[BEEF-vdW] HfMg14Ca (space group P-6m2): density of states within about 0.4 eV of the Fermi level = 0.566 states/eV per atom
[optB88-vdW] Ta2Si3C5 (space group Cm): density of states within about 0.4 eV of the Fermi level = 0.370 states/eV per atom